Simulation summary

According to MACE-MPA-0 (machine-learned potential), a neutral O-site vacancy (VO) (next to 3 Mg and 3 Zn) in monoclinic Mg2ZnO3 in C2/m (in-plane biaxial strain of -1%, (11-20) orientation (pseudocubic {110}), 24-atom simulation cell, elemental phases as reference) has a formation enthalpy of 5.62 eV. At the PW91 level, a neutral In-site vacancy (VIn) (site 4 of 4) in monoclinic In4GaAlSb6 in Pm (24-atom supercell, referenced to the pure elements) (remark: doubtful: it includes the strain energy of another functional's geometry) shows a formation enthalpy of 1.95 eV. At the SevenNet-l3i5 (machine-learned potential) level, a neutral N-site vacancy (VN) (site 5 of 6) in trigonal Hf2TiNb3N6 in P3m1 (48-atom supercell, referenced to the pure elements) shows a formation enthalpy of 2.92 eV. According to rVV10, a neutral O-site vacancy (VO) (site 2 of 3) in MoO3-II in P21/m (oxygen-rich, 32 atoms/cell) has a formation enthalpy of 4.55 eV. According to DFT-PBEsol, a neutral Ag-on-Mg antisite (AgMg) in tetragonal MgAgSb in I-4m2 (24-atom supercell at +1.2% equibiaxial strain parallel to (001), pure elements as reservoirs) has a formation enthalpy of 0.99 eV. According to TPSS, a neutral vanadium-on-Fe antisite in tetragonal V2FePd in P4/mmm (32-atom supercell, referenced to the pure elements) (remark: doubtful: it includes the strain energy of another functional's geometry) has a formation enthalpy of 0.46 eV. According to DFT-PBEsol, neutral H at an interstitial site (H_i) in trigonal Si3Ge2Sn in P3m1 (24-atom supercell, referenced to the pure elements) has a formation enthalpy of 1.18 eV. At the SevenNet-0 (machine-learned potential) level, a neutral Sn vacancy in SnSiO4 in Pc (24-atom cell, from the pure elements) shows a formation enthalpy of 9.51 eV. At the DFT (LDA) level, a neutral Cu interstitial in Sn2GeSSe5 in P1 (36-atom cell, from the pure elements) shows a formation enthalpy of -0.18 eV. At the PET-OMat-S+D3(BJ) (machine-learned potential) level, a neutral N-site vacancy (VN) (next to 1 Ge and 2 Si) in rhombohedral ordered Ge1.5Si1.5N4 in R3 (28-atom supercell, referenced to the pure elements) shows a formation enthalpy of 3.87 eV. At the LAK level, a neutral Cl-site vacancy (VCl) in fluorite-type SrCl2 (strontium-rich, 24 atoms/cell) (remark: doubtful: it includes the strain energy of another functional's geometry) shows a formation enthalpy of 0.51 eV. According to DFT-PBE, a neutral Cd vacancy (site 2 of 2) in MgCdZnO3 in Cm (36-atom cell, from the pure elements) has a formation enthalpy of 4.56 eV. At the PET-OMat-S (machine-learned potential) level, a neutral Ni-site vacancy (VNi) in trigonal PdNiAs in P31m (27-atom supercell, referenced to the pure elements) shows a formation enthalpy of 0.45 eV. According to PET-MAD-S 1.6 (machine-learned potential), a neutral C vacancy (site 4 of 4) in Sn5C4Ge in Cm (30-atom cell, from the pure elements) (remark: doubtful: it includes the strain energy of another functional's geometry) has a formation enthalpy of 0.06 eV. At the WC level, a neutral Co vacancy in ScCoTe in P-43m (24-atom cell, from the pure elements) (remark: doubtful: it includes the strain energy of another functional's geometry) shows a formation enthalpy of 0.09 eV. At the DFT (r2SCAN) level, a neutral W-site vacancy (VW) (site 1 of 4) in trigonal W2MoN3 in P3m1 (48-atom supercell, referenced to the pure elements) (remark: doubtful: it includes the strain energy of another functional's geometry) shows a formation enthalpy of 1.15 eV. At the DFT-PBEsol level, a neutral Mg-on-Zn antisite (site 1 of 6) in MgZn3O4 in P3m1 (48-atom cell, from the pure elements) shows a formation enthalpy of -2.47 eV. At the DFT-PBE level, a neutral Sn-on-S antisite (SnS) (next to 1 Sn and 2 Zr) in monoclinic Zr2TiSnS8 in C2/m (24-atom supercell, referenced to the pure elements) shows a formation enthalpy of 0.80 eV. At the DFT (LDA) level, neutral H at an interstitial site (H_i) in hexagonal Ti6AlSiC4 in P-6m2 (48-atom supercell, referenced to the pure elements) (remark: doubtful: it includes the strain energy of another functional's geometry) shows a formation enthalpy of -0.67 eV. According to DFT-PBE, a neutral Zn vacancy in wurtzite ZnSe in P63mc (under +2% of biaxial strain in the (0001) plane, 36-atom cell, Se-rich) has a formation enthalpy of 1.91 eV. At the PET-OMAD-S (machine-learned potential) level, a neutral Ga-on-In antisite (GaIn) in rhombohedral ordered In0.5Ga0.5P0.5As0.5 in R3m (28-atom supercell, referenced to the pure elements) shows a formation enthalpy of -0.33 eV. According to PBE+D3(BJ), a neutral Se vacancy (site 3 of 4) in WMo3S4Se4 in P3m1 (36-atom cell, from the pure elements) has a formation enthalpy of 2.88 eV. According to DFT (LDA), a neutral Sn vacancy in ZrSnTe in P4/nmm (24-atom cell, from the pure elements) has a formation enthalpy of 1.20 eV. At the DFT (r2SCAN) level, neutral H at an interstitial site (H_i) in α-AlF3 (aluminum-rich, 32 atoms/cell) shows a formation enthalpy of 2.79 eV. According to PBE+D3(BJ), a neutral Mo-site vacancy (VMo) (site 2 of 2) in hexagonal ordered W0.25Mo0.75Se2 in P-6m2 (36-atom supercell, referenced to the pure elements) has a formation enthalpy of 5.42 eV. At the DFT-PBE level, a neutral Ta-site vacancy (VTa) in tetragonal KTaO3 in P4/mmm (30-atom supercell at -1% equibiaxial strain parallel to (001), pure elements as reservoirs) shows a formation enthalpy of 17.93 eV. According to PBE+D3(BJ), a neutral Mo-on-Nb antisite (MoNb) in hexagonal NbMoSe4 in P-6m2 (24-atom supercell, referenced to the pure elements) has a formation enthalpy of 0.47 eV. At the DFT (LDA) level, a neutral Ga-site vacancy (VGa) (next to 2 As and 2 P) in orthorhombic ordered Ga0.6Al0.4P0.8As0.2 in Imm2 (30-atom supercell, referenced to the pure elements) (remark: doubtful: it includes the strain energy of another functional's geometry) shows a formation enthalpy of 4.25 eV. According to DFT-PBEsol, a neutral N-site vacancy (VN) (site 2 of 3) in rhombohedral ordered Sc0.8In0.2N in R-3m (30-atom supercell, referenced to the pure elements) has a formation enthalpy of 3.59 eV. At the DFT-PBE level, a neutral Mo-site vacancy (VMo) (site 1 of 2) in orthorhombic ordered W0.5Mo0.5N in Pmm2 (32-atom supercell, referenced to the pure elements) (remark: doubtful: it includes the strain energy of another functional's geometry) shows a formation enthalpy of -1.13 eV. At the DFT (LDA) level, a neutral Se-on-Te antisite (SeTe) in a sheet of WSeTe (in-plane strain εxx = εyy = +1.2%, 36 atoms per cell, elemental reference states) (remark: doubtful: it includes the strain energy of another functional's geometry) shows a formation enthalpy of -0.87 eV. At the TPSS level, a neutral H interstitial in calcite-type GaBO3 in R-3c (40-atom cell, from the pure elements) (remark: doubtful: it includes the strain energy of another functional's geometry) shows a formation enthalpy of 3.58 eV.